Simulation summary

crystal; theory; remark; activation enthalpy ΔH‡ at 298 K for the singlet pathway from isolated reactants [kJ mol⁻¹]
gas-phase ligand exchange between SnCl2 and SiH2I2 to form SnClI and SiH2ClI; PBE0-D3(BJ)//ωB97X-D3(BJ); not checked against measurements; 22.5